## monoclinic InYGe2O7 (C2, #5)
MS1 results
electron effective mass m*: 0.35 mₑ

## CdTiWO6 (P312)
r²SCAN results
electron effective mass m*: 1.40 mₑ

## monoclinic ZrK2Cl2I4 (C2/m, #12)
HSE results
remark: doubtful
electron effective mass m*: 1.28 mₑ

## Mg2SiTe4 (I-42m)
DFT-LDA results
electron effective mass m*: 0.65 mₑ

## Mg3Zn3S5Se (P3m1)
DFT-LDA results
electron effective mass m*: 0.17 mₑ

## rhombohedral Al3In4P6As (R3m, #160)
HSE12 results
electron effective mass m*: 0.37 mₑ

## tetragonal InAgAt4 (I-4, #82)
TASK results
electron effective mass m*: 0.49 mₑ

## monoclinic ZnSnPb2S4 (Pm, #6)
TASK results
electron effective mass m*: 0.57 mₑ